ZnWO4 (zinc tungsten oxide) (C2/c, no. 15), two-dimensional crystal, 2-layer stack by PBE+D3(BJ) -> cleaving energy 0.37 J/m²
SnSi5(100) surface (I-4m2, no. 119), 7.9 Å thick hydrogen-passivated film by HSE06@PBE -> theoretical Eg 1.50 eV
W2Mo (P-3m1, no. 164) by GGA-PBE -> DOS near EF (about ±0.2 eV) 0.490 states/eV per atom, Fermi velocity averaged over the Fermi surface 7.994 10⁵ m/s
rock salt hafnium(IV) carbide (Fm-3m, no. 225), W_Hf defect, 1 in every 16 substituted by PET-MAD-S 1.6 (machine-learned potential) -> ΔE_sub 2.03 eV
Na6MgO4 (P63mc, no. 186), Cl_O defect (6-fold site), 1 in every 16 substituted by GGA-PBE -> theoretical widest gap in the density of states around EF 1.720 eV, theoretical occupied-unoccupied gap 0.000 eV
Ta2Nb2C3 (R3m, no. 160) by PET-OMAD-S (machine-learned potential) -> lowest q = 0 optical phonon frequency ν_opt (minus sign if imaginary) 67.49 1/cm
Pb5S4Se(110) surface (I4/mmm, no. 139), 5.9 Å thick film by DFT-LDA (remark: doubtful) -> specific surface energy 0.23 J/m²
Zr2As3P (Pm, no. 6), neutral V_P defect (7-fold site), relative to the pure elements, supercell of 24 atoms by r²SCAN (remark: doubtful: it includes the strain energy of another functional's geometry) -> E_form 2.64 eV
SnGe2Te3(010) surface (Cm, no. 8), 4.2 Å thick film by GGA-PBEsol -> ionisation energy 4.42 eV
PtNiGe2(100) surface (Pmn21, no. 31), 7.1 Å thick film by MACE-MPA-0 (machine-learned potential) -> specific surface energy 1.14 J/m²
Pt2SeSTe2 (P3m1, no. 156) by rev-vdW-DF2 (remark: doubtful: it includes the strain energy of another functional's geometry) -> alloy formation enthalpy from the P-3m1 parent compounds PtSTe and PtSeTe 4.062 meV/atom
B2CSe (R3m, no. 160), two-dimensional crystal, 3-layer stack by rev-vdW-DF2 -> mean distance to the closest neighbouring atom 1.745 Å, distance between the outermost atomic planes 14.69 Å, mean interlayer spacing ⟨d⟩ 5.933 Å
GaAlInB5N8 (Pm, no. 6) by GGA-PBEsol (remark: doubtful) -> mh* (harmonic average over directions) 0.989 m_e
rock salt lead monosulfide(110) surface, 6.4 Å thick film by WC -> vacuum work function 4.17 eV [experiment: PbS (Fm-3m): work function 4.8 eV]
W2MoReS8 (Pmm2, no. 25) by GFN1-xTB (tight binding) (remark: doubtful: it relaxed to a cell whose proportions differ from the given one's by over 8%) -> DOS near EF (about ±0.4 eV) 0.216 states/eV per atom
TiSiC2(11-20) surface (P63mc, no. 186), 6.5 Å thick film by GGA-PBE -> ionisation energy 4.39 eV
ZrSnSe4 (P2/m, no. 10) by PET-OMAD-S (machine-learned potential) (remark: doubtful: it includes the strain energy of another functional's geometry) -> formation energy -0.79 eV per atom
GaAl2N3, (010)-oriented slab, ≈14-Å-thick layer, film plane {110} in the underlying cubic frame, outermost Al exchanged for Sc by DFT-LDA -> ionisation energy 3.62 eV
K2BrI (P4/mmm, no. 123), Te_I defect, 1 in every 8 substituted by GGA-PBE -> a 4.179 Å, c 8.457 Å, average bond length at the dopant site (8 nearest neighbors) 3.687 Å, volume change per atom -0.270 %
Sn3Si5 (Pmm2) by r²SCAN -> a 4.107 Å, unit-cell parameter b 4.147 Å, c 11.82 Å
LiIn (Pm-3m, no. 221), neutral In_Li defect, 32-atom supercell, In-rich conditions by GGA-PBEsol (remark: doubtful: it includes the strain energy of another functional's geometry) -> E_form 0.34 eV
HfTaC2 (R-3m), (10-10) surface, 5.5 Å film by GGA-PBEsol -> DOS near EF (about ±0.2 eV) 0.554 states/eV per atom
VTa2NbO8 (Cmm2, no. 35) by GGA-PBE -> net magnetization 0.28 μB per atom
HfWVIrO8 (Pmmm, no. 47) by r²SCAN+rVV10 -> DOS near EF (about ±0.4 eV) 0.513 states/eV per atom, spin polarization around the Fermi energy -2.70 %, highest spin moment of any atom 0.296 μ_B